{"formula": "Ge2SSe", "sg": "P21/m", "xc": "rVV10", "remark": "without LO-TO splitting", "ω_max(Γ) [1/cm]": 289}
{"formula": "KSbSe2", "sg": "P2/c", "xc": "PET-MAD-S 1.6 (machine-learned potential)", "remark": "without LO-TO splitting", "ω_max(Γ) [1/cm]": 219}
{"formula": "Ag2Ti2SiGe", "sg": "Pmn2_1", "xc": "PET-OMat-S (machine-learned potential)", "remark": "without LO-TO splitting", "ω_max(Γ) [1/cm]": 337}
{"formula": "IrPd3", "sg": "P2_1/m", "xc": "MACE-MPA-0 (machine-learned potential)", "remark": "without LO-TO splitting", "ω_max(Γ) [1/cm]": 199}